Simulation summary

Crystal & Case & Functional & Remark & Result \\
\hline
clean TiN(100) & reaction Mo(CO)6 → MoC6O6* (in which its C bonds to the surface's N), 1.16 nm² cell & r2SCAN+rVV10 & not checked against measurements & reaction energy before product desorption, relative to the separated reactants -1.42 eV \\
amorphous HfO$_{2}$ with 6.7 OH per 100 Å² of surface & reaction O-H* + ZrCp(NMe2)3 → O-Zr(C5H5)(NMe2)2* + HNMe2 (ZrCp(NMe2)3 = (cyclopentadienyl)tris(dimethylamido)zirconium) at a full inhibitor layer of aniline (bound by aniline + OH* → C6H6N* + H2O; 4.2 per nm²), 1.19 nm² cell & optB88-vdW//r2SCAN+rVV10 & not checked against measurements; a surface atom is drawn up, over an unknown barrier; one patch of a glass that a learned potential made & reaction energy before product desorption, relative to the separated reactants 0.76 eV; reaction energy including product desorption, relative to the separated reactants 0.45 eV \\
W native oxide, modeled as a-WO$_{3}$ with 4.1 OH/nm² & reaction O-H* + MoCl5 → O-MoCl4* + HCl at a full inhibitor layer of trimethoxy(propyl)silane (bound by Si(nPr)(OMe)3 + H* → SiC5H13O2* + CH4O; 2.0 per nm²), 1.46 nm² cell & optB88-vdW//r2SCAN+rVV10 & not checked against measurements; a surface atom is drawn up, over an unknown barrier; one patch of a glass that a learned potential made & reaction energy before product desorption, relative to the separated reactants -0.61 eV; reaction energy including product desorption, relative to the separated reactants 0.14 eV \\
amorphous SiO$_{2}$ with 4.1 OH per 100 Å² of surface & reaction [C2H3O2]* + CoCp(CO)2 → [C2H3O2]Co(C5H5)(CO)* + CO (CoCp(CO)2 = dicarbonyl(cyclopentadienyl)cobalt) at a full inhibitor layer of acetic acid (bound by AcOH + OH* → C2H3O2* + H2O; 3.4 per nm²), 1.45 nm² cell & HSE06-D3(BJ)//r2SCAN+rVV10 & not checked against measurements; one patch of a glass that a learned potential made; the slab has a lower form & reaction energy before product desorption, relative to the separated reactants 1.11 eV; reaction energy including product desorption, relative to the separated reactants 1.31 eV \\
bare W(110) & reaction AlEt3 → C6H14Al* + H* (by C-H scission; AlEt3 = triethylaluminium) at a full inhibitor layer of butanethiol (bound by BuSH → C4H9S* + ½ H2; 6.1 per nm²), less one molecule per cell,, 1.48 nm² cell & optB88-vdW//r2SCAN+rVV10 & not checked against measurements; the inhibitors move aside, over an unknown barrier; the reference layer relaxed to a lower form & reaction energy before product desorption, relative to the separated reactants -0.33 eV \\
Ge(100)-(2×1):H with one H per dimer atom & reaction Ge-H* + AsH3 → Ge-AsH2* + H2, 1.28 nm² cell & ωB97M-V//r2SCAN+rVV10 with a CCSD(T) cluster correction & not checked against measurements & reaction energy before product desorption, relative to the separated reactants -0.57 eV; reaction energy including product desorption, relative to the separated reactants -0.50 eV; E$_{des}$ of the gaseous product 0.08 eV \\
bare (0001) face of ruthenium & reaction Ru(tmm)(CO)3 → Ru(tmm)(CO)2* + CO* (Ru(tmm)(CO)3 = tricarbonyl(trimethylenemethane)ruthenium) at a full inhibitor layer of (3-aminopropyl)triethoxysilane (bound by APTES → SiC9H22NO3* + ½ H2; 1.3 per nm²), 1.57 nm² cell & r2SCAN+rVV10 & not checked against measurements; the inhibitors move aside, over an unknown barrier & reaction energy before product desorption, relative to the separated reactants -3.36 eV \\
Si(100)-(2×1), with one H on each dimer atom, carrying the product of Mo(PhEt)2 → Mo(PhEt)* + PhEt (with further changes of bonds) & reaction MoH2(PhEt)* + H2 → MoH2(H2)* + PhEt, 1.18 nm² cell & HSE06-D3(BJ)//r2SCAN+rVV10 & not checked against measurements; a structure isn't fully relaxed; the precursor's own reaction is doubtful & reaction energy including product desorption, relative to the separated reactants 2.88 eV \\
bare (111) face of platinum & reaction C2H3O2* → C2H2O + HO* at a full inhibitor layer of acetic acid (bound by AcOH → C2H3O2* + ½ H2; 7.2 per nm²), 1.67 nm² cell & rev-vdW-DF2//r2SCAN+rVV10 & r2SCAN+rVV10 missed its lab check on layers' densities and losses; other bonds change too; the products may lie far above their lowest places & E$_{rxn}$, adsorbed final state 1.94 eV \\
amorphous MoO3 with 4.1 OH per nm² (a model of molybdenum's native oxide) & reaction O-H* + Ru(EtCp)2 → O-Ru(EtCp)* + EtCpH (Ru(EtCp)2 = bis(ethylcyclopentadienyl)ruthenium) at a full inhibitor layer of butanethiol (bound by BuSH + OH* → C4H9S* + H2O; 4.1 per nm²), less one molecule per cell,, 1.46 nm² cell & rev-vdW-DF2//r2SCAN+rVV10 & not checked against measurements; a spectator ligand has slipped on or left its metal; its electronic state is in doubt; one patch of a glass that a learned potential made; other bonds change too & reaction energy before product desorption, relative to the separated reactants 0.69 eV \\
bare (111) face of copper & reaction CoCp(CO)2 → Co(C5H5)(CO)* + CO* (CoCp(CO)2 = dicarbonyl(cyclopentadienyl)cobalt), 0.88 nm² cell & optB88-vdW//r2SCAN+rVV10 & not checked against measurements; a structure isn't fully relaxed & reaction energy before product desorption, relative to the separated reactants -1.08 eV \\
model ruthenium native oxide, disordered RuO$_{2}$ on Ru(0001), OH density 3.8 per nm² & reaction O-H* + MoO2Br2 → O-MoO2Br* + HBr, 1.57 nm² cell & optB88-vdW//r2SCAN+rVV10 & not checked against measurements; its electronic state is in doubt; one patch of a glass that a learned potential made; the product isn't quite the equation's & reaction energy before product desorption, relative to the separated reactants -1.06 eV; reaction energy including product desorption, relative to the separated reactants -0.42 eV \\
bare (0001) face of cobalt & reaction Ru(PhEt)(Et-chd) → Ru(Et-chd)* + PhEt* (Ru(PhEt)(Et-chd) = (1-ethyl-1,4-cyclohexadiene)(ethylbenzene)ruthenium), 1.47 nm² cell & RPBE//r2SCAN+rVV10 & not checked against measurements & reaction energy before product desorption, relative to the separated reactants 0.34 eV \\
amorphous Al2O3 with 7.2 OH per nm² & reaction O-[C3H9Si]* + MoO2(acac)2 → O-MoO(acac)2(O[C3H9Si])* (MoO2(acac)2 = bis(acetylacetonato)dioxomolybdenum) at a full inhibitor layer of (dimethylamino)trimethylsilane (bound by SiMe3(NMe2) + H* → SiC3H9* + C2H7N; 2.7 per nm²), less one molecule per cell,, 1.11 nm² cell & HSE06-D3(BJ)//r2SCAN+rVV10 & not checked against measurements; one patch of a glass that a learned potential made; the slab has a lower form & reaction energy before product desorption, relative to the separated reactants -1.07 eV \\
bare cubic TaN(100), distorted & reaction Hf(NMe2)4 → C8H23HfN4* + H* (by C-H scission, on the surface's metal atoms; Hf(NMe2)4 = tetrakis(dimethylamido)hafnium) at a full inhibitor layer of (dimethylamino)trimethylsilane (bound by SiMe3(NMe2) → SiC5H14N* + ½ H2; 1.9 per nm²), less one molecule per cell,, 1.54 nm² cell & rev-vdW-DF2//r2SCAN+rVV10 & not checked against measurements; its electronic state is in doubt; no path to this product was searched; the ideal slab's distortion is peculiar to this cell & reaction energy before product desorption, relative to the separated reactants -1.26 eV \\
a-Si$_{3}$N$_{4}$ slab terminated by NH$_{2}$ (4.3 nm⁻²) and NH (4.3 nm⁻²) & reaction CCTBA → Co2(CO)5(C6H10)* + CO (CCTBA = dicobalt hexacarbonyl tert-butylacetylene), 1.16 nm² cell & r2SCAN+rVV10 & not checked against measurements; its edge-sharing tetrahedra may be unusually reactive; one patch of a glass that a learned potential made; the reference surface relaxed to a lower form; the slab has a lower form & reaction energy before product desorption, relative to the separated reactants -0.14 eV; reaction energy including product desorption, relative to the separated reactants 0.10 eV; E$_{des}$ of the gaseous product 0.25 eV \\